Simulation summary

amorphous indium-gallium oxide (1:2 In:Ga), O atom (bonded to 3 In and 1 Ga at 2.00 to 2.32 Å), pristine, quenched model 7 | r2SCAN with semicore states (remark: such values missed their lab check; a learned potential made the glass; the sign means little, as η is near 1) | oxygen-17 quadrupolar coupling C_Q -1.88 MHz
amorphous In-Ga-Zn oxide (In:Ga:Zn = 4:2:3), O atom (bonded to 2 In, 1 Ga and 1 Zn; 3.97 Å from the defect) at interstitial H (charge -1; as a hydroxyl; nearest metals Zn at 2.4 Å, In at 2.7 Å, In at 2.8 Å, In at 2.8 Å and Ga at 3.4 Å) | LAK on r2SCAN geometries (remark: such values missed their lab check; a learned potential made the glass; it may ionize in a larger cell; metals trap two of the electrons, and in HSE06 such forms are almost never as stable as charge +1; includes a lasting rearrangement of the glass) | oxygen-17 quadrupolar coupling C_Q -3.06 MHz
amorphous gallium-zinc oxide (1:1 Ga:Zn), O atom (bonded to 1 Ga and 3 Zn; 3.28 Å from the defect) at an O vacancy (charge +2; the missing O was bonded to 1 Ga and 3 Zn; nearest metals Ga at 2.1 Å, Zn at 2.2 Å, Zn at 2.3 Å, Zn at 2.4 Å and Zn at 3.7 Å) | HSE06 on r2SCAN geometries (remark: such values missed their lab check; a learned potential made the glass; the sign means little, as η is near 1) | oxygen-17 quadrupolar coupling C_Q -1.52 MHz
amorphous In-Ga-Zn-O (In:Ga:Zn = 1:1:2), O atom (of a hydroxyl; neighbours Zn at 1.90 Å (which has 4 O), Zn at 2.06 Å (4 O), In at 2.32 Å (6 O); H at 1.008 Å; 1.01 Å from the defect) at interstitial H (charge +1; as a hydroxyl; nearest metals Zn at 2.4 Å, Zn at 2.6 Å, Zn at 2.8 Å, Ga at 2.9 Å and In at 3.0 Å) | HSE06 on r2SCAN geometries (remark: such values missed their lab check; a learned potential made the glass; includes a lasting rearrangement of the glass) | oxygen-17 quadrupolar coupling C_Q -3.93 MHz | asymmetry parameter of the nuclear quadrupole interaction 0.20
amorphous In-Ga-Zn oxide (In:Ga:Zn = 2:1:3), O atom (bonded to 1 In and 2 Ga; 3.36 Å from the defect) at an O vacancy holding two H (charge +2; as one H on metal and a hydroxyl; the missing O was bonded to 3 In and 1 Zn; nearest metals In at 2.1 Å, In at 2.1 Å, Zn at 2.5 Å, In at 2.6 Å and Zn at 3.2 Å) | HSE06 on r2SCAN geometries (remark: such values missed their lab check; a learned potential made the glass) | oxygen-17 quadrupolar coupling C_Q 5.13 MHz
amorphous In-Ga-Zn-O (In:Ga:Zn = 3:1:1), O atom (bonded to 2 Ga and 1 Zn; 3.89 Å from the defect) at interstitial H (charge -1; as a hydroxyl; nearest metals Zn at 2.5 Å, Ga at 2.7 Å, In at 2.7 Å, Zn at 2.7 Å and In at 2.9 Å) | DFT (r2SCAN) (remark: such values missed their lab check; a learned potential made the glass; it may ionize in a larger cell; metals trap two of the electrons, and in HSE06 such forms are almost never as stable as charge +1) | oxygen-17 quadrupolar coupling C_Q 5.77 MHz | asymmetry parameter of the nuclear quadrupole interaction 0.30
amorphous indium-zinc oxide (1:2 In:Zn), O atom (bonded to 1 In and 3 Zn at 1.90 to 2.08 Å), pristine, quenched model 6 | LAK on r2SCAN geometries (remark: such values missed their lab check; a learned potential made the glass) | oxygen-17 quadrupolar coupling C_Q -2.43 MHz
amorphous gallium-zinc oxide (5:1 Ga:Zn), O atom (bonded to 2 Ga and 1 Zn; 3.70 Å from the defect) at an O vacancy with one H 3.9 Å away (charge -1; as H on metal; the missing O was bonded to 2 Ga and 2 Zn; the metals nearest to the vacant site are Ga at 1.4 Å, Ga at 1.7 Å, Ga at 2.1 Å, Ga at 3.0 Å and Ga at 3.6 Å) | HSE06 on r2SCAN geometries (remark: such values missed their lab check; a learned potential made the glass; metals trap two of the electrons) | oxygen-17 quadrupolar coupling C_Q 5.99 MHz
amorphous Ga-Zn oxide (Ga:Zn = 1:2), O atom (bonded to 4 Zn; 3.93 Å from the defect) at interstitial H (charge -1; as H on metal; nearest metals Zn at 1.6 Å, Zn at 1.7 Å, Ga at 2.7 Å, Zn at 3.0 Å and Ga at 3.5 Å) | HSE06 on r2SCAN geometries (remark: such values missed their lab check; a learned potential made the glass; usually not the lowest form at this charge; includes a lasting rearrangement of the glass) | oxygen-17 quadrupolar coupling C_Q 1.72 MHz
amorphous gallium-zinc oxide (2:1 Ga:Zn), O atom (bonded to 2 Ga and 1 Zn; 3.59 Å from the defect) at an O vacancy (charge +2; the missing O was bonded to 2 Ga and 2 Zn; nearest metals Ga at 2.1 Å, Zn at 2.2 Å, Ga at 2.4 Å, Ga at 3.5 Å and Zn at 3.5 Å) | HSE06 on r2SCAN geometries (remark: such values missed their lab check; a learned potential made the glass; includes a lasting rearrangement of the glass) | oxygen-17 quadrupolar coupling C_Q 5.47 MHz
amorphous In-Ga-Zn-O (In:Ga:Zn = 1:3:6), O atom (bonded to 1 Ga and 3 Zn; 3.52 Å from the defect) at interstitial H (charge -1; as a hydroxyl; nearest metals Zn at 2.5 Å, Ga at 2.5 Å, Zn at 2.5 Å, Ga at 2.7 Å and Zn at 3.0 Å) | HSE06 on r2SCAN geometries (remark: such values missed their lab check; a learned potential made the glass; metals trap two of the electrons, and in HSE06 such forms are almost never as stable as charge +1; includes a lasting rearrangement of the glass) | oxygen-17 quadrupolar coupling C_Q 1.55 MHz
amorphous In-Ga oxide (In:Ga = 2:1), O atom (bonded to 2 In and 1 Ga; 3.83 Å from the defect) at an O vacancy (charge +2; the missing O was bonded to 2 In and 1 Ga; nearest metals Ga at 2.1 Å, In at 2.3 Å, In at 2.4 Å, In at 3.4 Å and In at 3.6 Å) | HSE06 on r2SCAN geometries (remark: such values missed their lab check; a learned potential made the glass) | oxygen-17 quadrupolar coupling C_Q 4.71 MHz
amorphous indium-gallium oxide (1:1 In:Ga), O atom (of a hydroxyl; neighbours Ga at 1.95 Å (which has 5 O), In at 2.16 Å (5 O); H at 0.975 Å; 0.98 Å from the defect) at interstitial H (charge +1; as a hydroxyl; nearest metals Ga at 2.4 Å, Ga at 2.4 Å, In at 2.8 Å, In at 2.9 Å and Ga at 3.0 Å) | DFT (r2SCAN) (remark: such values missed their lab check; a learned potential made the glass; includes a lasting rearrangement of the glass) | oxygen-17 quadrupolar coupling C_Q -4.92 MHz | asymmetry parameter of the nuclear quadrupole interaction 0.85
amorphous InGaZnO4 of low density (5.53 g/cm³), O atom (bonded to 3 In and 1 Ga; 3.10 Å from the defect) at an O vacancy with one H 2.5 Å away (charge -1; as H on metal; the missing O was bonded to 4 In; the metals nearest to the vacant site are In at 1.9 Å, In at 2.0 Å, In at 2.5 Å, In at 2.7 Å and Ga at 3.6 Å) | DFT (r2SCAN) (remark: such values missed their lab check; a learned potential made the glass; metals trap two of the electrons, and in HSE06 such forms are almost never as stable as charge +1; includes a lasting rearrangement of the glass; the sign means little, as η is near 1) | oxygen-17 quadrupolar coupling C_Q -2.06 MHz | asymmetry parameter of the nuclear quadrupole interaction 0.94
amorphous In2O3, O atom (bonded to 4 In; 2.76 Å from the defect) at an O vacancy (charge +2; the missing O was bonded to 4 In; nearest metals In at 2.4 Å, In at 2.4 Å, In at 2.4 Å, In at 2.5 Å and In at 3.1 Å) | HSE06 on r2SCAN geometries (remark: such values missed their lab check; a learned potential made the glass) | oxygen-17 quadrupolar coupling C_Q 4.14 MHz
amorphous In-Ga-Zn-O (In:Ga:Zn = 1:4:1), O atom (bonded to 3 Ga at 1.81 to 2.08 Å), pristine, quenched model 4 | r2SCAN with semicore states (remark: such values missed their lab check; a learned potential made the glass) | oxygen-17 quadrupolar coupling C_Q 5.24 MHz
amorphous In-Ga-Zn-O (In:Ga:Zn = 3:1:2), O atom (bonded to 2 In and 2 Zn; 2.83 Å from the defect) at two interstitial H from a split H2 (charge 0; as one H on metal and a hydroxyl; the metals nearest to either H are Zn at 1.6 Å, Zn at 1.9 Å, Ga at 2.3 Å, Zn at 2.5 Å and In at 2.7 Å) | HSE06 on r2SCAN geometries (remark: such values missed their lab check; a learned potential made the glass; includes a lasting rearrangement of the glass; the sign means little, as η is near 1) | oxygen-17 quadrupolar coupling C_Q -1.19 MHz
amorphous indium-gallium oxide (3:1 In:Ga), O atom (bonded to 3 In and 1 Ga; 3.43 Å from the defect) at interstitial H (charge -1; as a hydroxyl; nearest metals Ga at 2.3 Å, In at 2.7 Å, In at 2.8 Å, In at 2.9 Å and In at 3.1 Å) | DFT (r2SCAN) (remark: such values missed their lab check; a learned potential made the glass; metals trap two of the electrons, and in HSE06 such forms are almost never as stable as charge +1; includes a lasting rearrangement of the glass) | oxygen-17 quadrupolar coupling C_Q 2.43 MHz | asymmetry parameter of the nuclear quadrupole interaction 0.82
amorphous In-Ga-Zn-O (In:Ga:Zn = 2:1:2), O atom (bonded to 3 In and 1 Zn; 2.74 Å from the defect) at an O vacancy (charge +2; the missing O was bonded to 1 In and 3 Zn; nearest metals Zn at 1.9 Å, Zn at 2.4 Å, Zn at 2.4 Å, In at 2.6 Å and Zn at 3.1 Å) | DFT (r2SCAN) (remark: such values missed their lab check; a learned potential made the glass) | oxygen-17 quadrupolar coupling C_Q -2.68 MHz | asymmetry parameter of the nuclear quadrupole interaction 0.24
amorphous indium-zinc oxide (1:1 In:Zn), O atom (bonded to 3 In and 1 Zn; 3.27 Å from the defect) at an O vacancy holding one H (charge +1; as H on metal; the missing O was bonded to 1 In and 2 Zn; nearest metals Zn at 1.8 Å, Zn at 1.9 Å, In at 2.4 Å, In at 3.4 Å and Zn at 3.5 Å) | DFT (r2SCAN) (remark: such values missed their lab check; a learned potential made the glass) | oxygen-17 quadrupolar coupling C_Q 2.59 MHz | asymmetry parameter of the nuclear quadrupole interaction 0.80
amorphous In-Ga-Zn-O (In:Ga:Zn = 2:3:1), O atom (bonded to 2 Ga and 1 Zn; 3.17 Å from the defect) at an O vacancy holding one H (charge +1; as H on metal; the missing O was bonded to 1 In, 2 Ga and 1 Zn; nearest metals Ga at 2.0 Å, Zn at 2.1 Å, In at 2.3 Å, Ga at 2.4 Å and Ga at 3.4 Å) | HSE06 on r2SCAN geometries (remark: such values missed their lab check; a learned potential made the glass; includes a lasting rearrangement of the glass) | oxygen-17 quadrupolar coupling C_Q 5.45 MHz
amorphous In-Ga-Zn oxide (In:Ga:Zn = 4:1:1), O atom (bonded to 3 In and 1 Ga; 2.57 Å from the defect) at interstitial H (charge -1; as H on metal; nearest metals In at 1.9 Å, In at 2.0 Å, In at 2.7 Å, In at 2.9 Å and In at 3.5 Å) | DFT (r2SCAN) (remark: such values missed their lab check; a learned potential made the glass; usually not the lowest form at this charge) | oxygen-17 quadrupolar coupling C_Q -2.69 MHz | asymmetry parameter of the nuclear quadrupole interaction 0.89
amorphous In-Zn oxide (In:Zn = 5:1), O atom (bonded to 3 In; 3.62 Å from the defect) at an O vacancy (charge 0; the missing O was bonded to 4 In; nearest metals In at 1.9 Å, In at 2.3 Å, In at 2.5 Å, In at 2.7 Å and Zn at 3.1 Å) | HSE06 on r2SCAN geometries (remark: such values missed their lab check; a learned potential made the glass; it may ionize in a larger cell) | oxygen-17 quadrupolar coupling C_Q 5.20 MHz
amorphous indium-zinc oxide (1:5 In:Zn), O atom (bonded to 4 Zn; 3.09 Å from the defect) at an O vacancy holding one H (charge +1; as H on metal; the missing O was bonded to 1 In and 3 Zn; nearest metals Zn at 2.0 Å, Zn at 2.2 Å, In at 2.6 Å, Zn at 2.7 Å and Zn at 3.2 Å) | HSE06 on r2SCAN geometries (remark: such values missed their lab check; a learned potential made the glass; the sign means little, as η is near 1) | oxygen-17 quadrupolar coupling C_Q 2.53 MHz
amorphous In-Ga-Zn oxide (In:Ga:Zn = 5:1:6), O atom (neighbours Zn at 2.01 Å (which has 4 O), In at 2.09 Å (4 O), In at 2.24 Å (5 O), In at 2.30 Å (6 O); 2.6 Å from the defect) at an O vacancy holding one H (charge +1; as H on metal; the missing O was bonded to 3 In and 1 Zn; nearest metals Zn at 2.0 Å, In at 2.3 Å, In at 2.4 Å, In at 2.8 Å and In at 2.8 Å) | DFT (r2SCAN) (remark: such values missed their lab check; a learned potential made the glass) | oxygen-17 quadrupolar coupling C_Q 3.26 MHz | asymmetry parameter of the nuclear quadrupole interaction 0.76
a-Ga2O3, O atom (bonded to 3 Ga; 3.54 Å from the defect) at an O vacancy (charge 0; the missing O was bonded to 3 Ga; nearest metals Ga at 1.6 Å, Ga at 1.7 Å, Ga at 1.8 Å, Ga at 3.2 Å and Ga at 3.4 Å) | DFT (r2SCAN) (remark: such values missed their lab check; a learned potential made the glass) | oxygen-17 quadrupolar coupling C_Q 5.76 MHz | asymmetry parameter of the nuclear quadrupole interaction 0.37
amorphous indium-zinc oxide (2:1 In:Zn), O atom (bonded to 2 In and 1 Zn; 1.67 Å from the defect) at interstitial H (charge -1; as a hydroxyl; nearest metals Zn at 2.5 Å, Zn at 2.6 Å, In at 2.7 Å, In at 2.8 Å and In at 2.9 Å) | HSE06 on r2SCAN geometries (remark: such values missed their lab check; a learned potential made the glass; metals trap two of the electrons, and in HSE06 such forms are almost never as stable as charge +1; includes a lasting rearrangement of the glass) | oxygen-17 quadrupolar coupling C_Q 4.15 MHz
amorphous In-Ga-Zn-O (In:Ga:Zn = 3:2:1), O atom (bonded to 2 In and 2 Ga at 1.92 to 2.30 Å), pristine, quenched model 8 | LAK on r2SCAN geometries (remark: such values missed their lab check; a learned potential made the glass) | oxygen-17 quadrupolar coupling C_Q 3.24 MHz
amorphous indium-gallium oxide (1:5 In:Ga), O atom (bonded to 1 In and 2 Ga; to 3 Ga without the defect; 2.73 Å from the defect) at an O vacancy holding one H (charge +1; as H on metal; the missing O was bonded to 1 In and 2 Ga; nearest metals Ga at 1.8 Å, In at 2.3 Å, Ga at 3.0 Å, Ga at 3.6 Å and Ga at 3.7 Å) | DFT (r2SCAN) (remark: such values missed their lab check; a learned potential made the glass; includes a lasting rearrangement of the glass; the sign means little, as η is near 1) | oxygen-17 quadrupolar coupling C_Q 5.74 MHz | asymmetry parameter of the nuclear quadrupole interaction 0.91
amorphous In-Ga-Zn-O (In:Ga:Zn = 1:2:1), O atom (bonded to 1 In and 2 Ga; 3.78 Å from the defect) at an O vacancy with two H 2.2 and 4.7 Å away (charge +2; as one H on metal and a hydroxyl; the missing O was bonded to 2 In, 1 Ga and 1 Zn; the metals nearest to the vacant site are Zn at 2.0 Å, Ga at 2.1 Å, In at 2.5 Å, In at 2.9 Å and Ga at 3.2 Å) | DFT (r2SCAN) (remark: such values missed their lab check; a learned potential made the glass) | oxygen-17 quadrupolar coupling C_Q 5.55 MHz | asymmetry parameter of the nuclear quadrupole interaction 0.08
amorphous Ga-Zn oxide (Ga:Zn = 1:5), O atom (bonded to 1 Ga and 3 Zn; 3.58 Å from the defect) at interstitial H (charge -1; as a hydroxyl; nearest metals Zn at 2.3 Å, Zn at 2.4 Å, Zn at 2.5 Å, Ga at 2.5 Å and Zn at 2.7 Å) | DFT (r2SCAN) (remark: such values missed their lab check; a learned potential made the glass; metals trap two of the electrons, and in HSE06 such forms are almost never as stable as charge +1; includes a lasting rearrangement of the glass) | oxygen-17 quadrupolar coupling C_Q 3.58 MHz | asymmetry parameter of the nuclear quadrupole interaction 0.43